Simulation summary

DFT (PBEsol) run on Cu5Ag3 in I4/mmm finished: volume = 13.4 Å³ per atom